First-principles data

TASK run on an O vacancy with added H near the interface of SiO2 on 4H-SiC(11-20), 0.6 Å into the amorphous SiO2 from interface 1 (remark: one site in one model; one charge is only metastable; the passivant doesn't stay bonded at the defect; the same calculation in HSE06 missed its lab check) finished: transition level above valence band of 4H-SiC (+3/+2) = -1.11 eV, transition level above valence band of 4H-SiC (+3/+1) = -1.04 eV, transition level above valence band of 4H-SiC (+2/+1) = -0.98 eV
r²SCAN on r²SCAN+rVV10 geometries run on bare monoclinic HfO2(-111), surface Hf atom (bonded to 6 O, and to N of the adsorbate; 0.9 Å below the adsorbate-free surface's top heavy atom) beside reacted SiH2(NHtBu)2 (split into C4H12NSi (on Hf and O) and C4H10N (on Hf)), coverage 0.76 per nm² (remark: other products may be lower) finished: Bader charge of Hf (ground state) = 2.64 e, Bader charge of Hf (with the core hole, counting its charge) = 2.75 e
HSE run on InGaZnO4 (space group P2/m, monoclinic), complex of a native oxygen interstitial and interstitial hydrogen (O_i–H_i), Ga and Zn ordered in rows, charge 0, spin 1/2, about C1 symmetry, nucleus: In with 6 O at 2.16 to 2.24 Å, 5.07 Å from the atom with the most spin (remark: this charge is never the stable one; the isotropic part lacks core polarization) finished: principal ¹¹⁵In hyperfine value (smallest in size) = -5.36 MHz, principal ¹¹⁵In hyperfine value (middle in size) = -5.44 MHz, principal ¹¹⁵In hyperfine value (largest in size) = -5.70 MHz
r²SCAN run on Si (space group Fd-3m, cubic), ordered alloy with As substituting for 1 of 16 Si atoms, electrically neutral F-43m cell of Si15As, shear loading along [11-2] on (111), fully relaxed apart from the imposed shear finished: distance between the Si-Si neighbours that the load stretches most (at 17.5% shear strain) = 2.374 Å, distance between the Si-Si neighbours that the load stretches most (at 21% shear strain) = 2.383 Å, distance between the Si-Si neighbours that the load stretches most (at 24.5% shear strain) = 2.392 Å, distance between the Si-Si neighbours that the load stretches most (at 28% shear strain) = 2.400 Å, distance between the Si-Si neighbours that the load stretches most (at 31.5% shear strain) = 2.408 Å, distance between the Si-Si neighbours that the load stretches most (at 35% shear strain) = 2.417 Å
r²SCAN-D4//PBE0-D3(BJ) run on the gas-phase reaction MoO2Cl → MoO2 + Cl finished: reaction enthalpy at 298 K = 452.2 kJ/mol
r²SCAN run on AlN in the sodium chloride structure with Be occupying 2.08% of the cation positions and O occupying 2.08% of the anion positions, 0 GPa, Al47BeN47O quasirandom supercell, single configuration (remark: the same calculation in HSE06 missed its lab check) finished: theoretical band gap (counting any defect levels) = 5.5 eV
r²SCAN run on wurtzite-structure Zn0.67Mg0.33O with 4.17% cation-site occupancy by aluminum and 2.08% charge-compensating metal-site vacancies, 0 GPa, Zn29Mg16Al2O48 quasirandom supercell, single configuration (remark: not checked against measurements) finished: lattice constant a = 3.241 Å, lattice constant c = 5.161 Å
transition-state theory on optB88-vdW//r²SCAN+rVV10 run on bare W(110) slab, (3-aminopropyl)triethoxysilane adsorbed, slab cell with a surface area of 1.13 nm² (remark: not checked against measurements) finished: Arrhenius activation energy of molecular desorption (250 °C) = 2.51 eV, log10 of the rate constant of molecular desorption in s⁻¹ (150 °C) = -8.7, log10 of the rate constant of molecular desorption in s⁻¹ (250 °C) = -3.0, log10 of the rate constant of molecular desorption in s⁻¹ (350 °C) = 0.9, log10 of the rate constant of molecular desorption in s⁻¹ (450 °C) = 3.6